Calculated properties

With r2SCAN, we obtain for Ag2ClI in I-42d a hole mass (harmonic mean over directions) of 0.675 m_e, a shear modulus (Hill average) of 3.11 GPa, a Young's modulus (Hill average) of 9.02 GPa, an elastic constant C11 of 31.90 GPa, an elastic constant C12 of 29.97 GPa and an elastic constant C13 of 31.90 GPa.
Calculations on ordered ZnSe0.5Te0.5 in Cm, no. 8 with SG4 yield a hole mass (harmonic mean over directions) of 0.188 m_e.